Calculated properties

Compound & Space group & Case & Theory & Remark & Result \\
\hline
Cu$_2$InO$_4$ (copper indium oxide) & No. 88 & - & BEEF-vdW & - & density of states within about 0.4 eV of the Fermi level 0.416 states/eV per atom; spin polarisation near the Fermi level 24.58 %; largest spin moment on one atom 0.165 μB \\
Hf$_5$Mo$_5$Ge$_6$ (hafnium molybdenum germanide) & No. 150 & neutral vacant Hf site (VHf) (15-fold site), 32-atom cell & LDA & - & density of states within about 0.4 eV of the Fermi level 0.637 states/eV per atom \\
Hf$_5$CdSi$_4$ (hafnium cadmium silicide) & No. 1 & close pair & HSE06 & - & density of states within about 0.4 eV of the Fermi level 0.364 states/eV per atom \\
Sr4YSe5 & I4/m & neutral Sr interstitial, 30-atom cell & HSE06 & - & density of states within about 0.4 eV of the Fermi level 0.287 states/eV per atom \\
YZrZn4 & F-43m & neutral Zn vacancy, 24-atom cell & PBEsol & - & density of states within about 0.4 eV of the Fermi level 0.945 states/eV per atom \\
Mg-Ga compound MgGa$_{12}$ & No. 204 & neutral Ga-on-Mg antisite (GaMg), 52-atom cell & r2SCAN & - & density of states within about 0.4 eV of the Fermi level 0.389 states/eV per atom \\
ordered ScTe$_{0.5}$Se$_{0.5}$ & No. 187 & neutral C at an interstitial site (C$_\text{i}$), 48-atom cell & HSE12 & - & density of states within about 0.4 eV of the Fermi level 0.393 states/eV per atom \\
Sc-Cu compound ScCu$_5$ & No. 191 & - & LDA & - & density of states within about 0.4 eV of the Fermi level 0.582 states/eV per atom \\
Rh-Al compound Rh$_2$Al$_5$ & No. 194 & Pt-for-Rh substitution (PtRh) (9-fold site), 1 in 8 & PBEsol & - & density of states within about 0.4 eV of the Fermi level 0.225 states/eV per atom \\
BaScIrO$_6$ (barium scandium iridium oxide) & No. 149 & neutral Sc self-interstitial (Sc$_\text{i}$), 27-atom cell & PBEsol & - & density of states within about 0.4 eV of the Fermi level 0.340 states/eV per atom; spin polarisation near the Fermi level 5.40 %; net spin moment of the cell 8.802 μB; largest spin moment on one atom 1.237 μB \\
HfSc$_3$C$_2$S$_2$ & No. 156 & - & HSE06 & - & density of states within about 0.4 eV of the Fermi level 0.215 states/eV per atom \\
Hf-Co-Pt compound Hf$_6$CoPt & No. 200 & - & BEEF-vdW & - & density of states within about 0.4 eV of the Fermi level 1.241 states/eV per atom; energy of mixing from Hf3Pt and Hf3Co in the Pm-3n structure 3.818 meV/atom \\
fluorite-type Al$_2$Pt & - & Ti-for-Pt substitution (TiPt), 1 in 8 & r2SCAN+SOC & - & density of states within about 0.4 eV of the Fermi level 0.471 states/eV per atom \\
V-W compound V$_9$W$_4$ & No. 166 & neutral vacant vanadium site (Va$_\text{V}$) (6-fold site), 52-atom cell & optPBE-vdW & - & density of states within about 0.4 eV of the Fermi level 0.983 states/eV per atom \\
Ti3Pt4Si4 & C2/m & As substituting for Si (next to 6 Pt and 3 Ti), 1 in 12 & optPBE-vdW & - & density of states within about 0.4 eV of the Fermi level 0.572 states/eV per atom \\
L12 Fe$_3$Ge & - & Ir-for-Ge substitution (IrGe), 1 in 8 & r2SCAN & - & density of states within about 0.4 eV of the Fermi level 0.551 states/eV per atom; spin polarisation near the Fermi level -20.96 %; net spin moment of the cell 62.83 μB; largest spin moment on one atom 2.771 μB \\
AuCu2Sn3 & R-3c & - & SG4 & - & density of states within about 0.4 eV of the Fermi level 0.342 states/eV per atom \\
Zr$_2$PbC (zirconium lead carbide) & No. 194 & neutral vacant C site (VC), 32-atom cell & PBEsol & - & density of states within about 0.4 eV of the Fermi level 0.503 states/eV per atom \\
Ti2Mo2N3 & I4/mmm & neutral N vacancy (next to 2 Mo and 4 Ti), 35-atom cell & r2SCAN+SOC & - & density of states within about 0.4 eV of the Fermi level 0.407 states/eV per atom \\
Au-Ag-Sn compound Au$_4$Ag$_4$Sn & No. 139 & neutral vacant Au site (VAu), 27-atom cell & HSE06 & - & density of states within about 0.4 eV of the Fermi level 0.236 states/eV per atom \\
Hf2Zr2TaS10 & P-3m1 & neutral Zr vacancy, 45-atom cell & MS1 & - & density of states within about 0.4 eV of the Fermi level 0.359 states/eV per atom \\
Sc-Ni-Au compound ScNi$_4$Au & No. 216 & Zn-for-Ni substitution (ZnNi), 25% Zn & HSEsol & - & density of states within about 0.4 eV of the Fermi level 0.398 states/eV per atom \\
InNb$_4$C$_2$P & No. 187 & Cl-for-P substitution (ClP), 1 in 4 & rev-vdW-DF2 & - & density of states within about 0.4 eV of the Fermi level 0.431 states/eV per atom \\
MoTaS$_3$Se & No. 160 & neutral Se-on-S antisite (SeS) (site 2 of 3), 24-atom cell & HSE06+D3(BJ) & doubtful: the cells may differ in a second way, such as a distortion that only some of them made, so their differences needn't come from the stated change & density of states within about 0.4 eV of the Fermi level 0.250 states/eV per atom \\